## tetragonal Li$_4$OI$_2$ [I4/mmm, #139]
r2SCAN+D4 results
net magnetization: 0.0 μB/atom

## rhombohedral LiMgF$_3$ [R-3, #148]
r²SCAN results
net magnetization: 0.0 μB/atom

## hexagonal LaCu$_2$ [P6/mmm, #191]
r²SCAN results
net magnetization: 0.0 μB/atom

## orthorhombic LiCaN [Pnma, #62]
r²SCAN results
net magnetization: 0.0 μB/atom